[DFT-HSE06] Si dangling bond (backed by two C and one N) with added SH near the interface of nitrided SiO2 on 4H-SiC(11-20), distance 0.7 Å from interface 2 into 4H-SiC (remark: one site in one model; the site was built around H, so may be tight; a lower structure may be missing; not checked against measurements): passivation reaction energy (negative if exothermic) exchanging atoms with orthorhombic S8 and H2 molecules (Fermi level at mid-gap of 4H-SiC) = -1.29 eV, defect passivation reaction energy from H2S evolving 1/2 H2, exothermic negative, E_F at midgap of 4H-SiC = -0.86 eV